Calculations on a regular O atom near the interface of amorphous HfO2 on amorphous InGaZn4O7 (1.8 Å into the amorphous HfO2 from interface 2, total charge +1, reaction: O-H → H on another O, sought towards the channel's middle) with HISS (remark: one path at one site in one model; not checked against measurements) yield a forward energy barrier of 0.88 eV, an energy of the transition state relative to the final state of 0.29 eV and a reaction energy of 0.60 eV. Calculations on Zn on Mo's site at the top of the slip by 1/2[1-11] on (110) in Mo (Im-3m) with PBEsol on r2SCAN geometries (remark: not checked against measurements) yield a segregation energy at the site closest to the fault plane (negative = bound) of -0.548 eV. Calculations on the aqueous conversion of [Hf(C2H4NO2)(OH)5]²⁻ (pentagonal bipyramidal, singlet, ligand bound by 1 amine N and 1 carboxyl O) to [Hf(C2H4NO2)(OH)5]²⁻ (octahedral, singlet, ligand bound by 1 amine N) (ligand, in any protonation state: glycinate) with ωB97M-V/SMD//B3LYP-D4 with 12 explicit outer waters and a learned potential's vibrations (remark: not checked against measurements; unsure by about 10 kJ/mol) yield a ΔG° at 25 °C of 12.0 kJ mol⁻¹. Calculations on the Ti(HBr)(NH$_{2}$)Br$_{2}$ adsorbate on the N/Ti-terminated TiN(100) facet with rev-vdW-DF2 yield a Bader net charge Q$_{ads}$ of -0.35 e, a Δφ on adsorption at 1.07 nm² per adsorbate of 0.35 eV and an upper end of the adsorbate's harmonic vibrational spectrum of 3423 cm⁻¹. With ωB97M-V//ωB97X-D3(BJ), we obtain for the gas-phase dissociative ionization e⁻ + GeMe3Br → GeMe2Br + CH3⁺ + 2 e⁻ (remark: not checked against measurements) a thermochemical onset at 0 K of 13.11 eV. Calculations on monoclinic P21/c HfO$_{2}$ with 3.12% cation-site Be doping and 1.56% of O sites vacant for charge compensation (ε$_{xx}$ = ε$_{yy}$ = 0% referred to the polar phase's (001) plane, this phase's own lowest-energy orientation, one SQS realization, Hf$_{31}$BeO$_{63}$) with r2SCAN (remark: not checked against measurements) yield a tr(ε^S)/3 (static, relative) of 17.5, a static permittivity normal to the film at fixed strain, with its long axis along the film's normal and its twofold axis in the film's plane of 14.8, an average high-frequency dielectric constant ε$_{∞}$ of 4.50, a minimum principal value of the static relative permittivity tensor at fixed strain of 14.5, an intermediate principal value of the clamped static dielectric tensor of 18.9 and a highest principal static k value at fixed strain of 19.1. With rev-vdW-DF2, we obtain for the reaction CO* → C* + O* on Si-terminated MnP-type RhSi(011) (axes b < a < c) (remark: a much lower path may exist) a C–O distance in the transition state, breaking bond of 2.26 Å, a ν$_{imag}$ of the transition state (magnitude, slab frozen) of 147 cm⁻¹, a net atomic Bader charges summed over the adsorbate in the transition state of -2.42 e and an E$_{ZPE}$(TS) − E$_{ZPE}$(IS) of -0.05 eV. Calculations on one impact of a neutral 5 eV Ar atom on graphite(0001) surface (incident axis tilted 60° from the surface normal, two top-layer C atoms 1.80 and 0.95 Å off axis, slab T = 0 K, depth from the top host atom (+ below, − above)) with r2SCAN molecular dynamics (remark: the total energy wasn't well conserved; one trajectory, not a mean) yield a ΔE$_{pot}$ at 207.9 fs of 0.15 eV.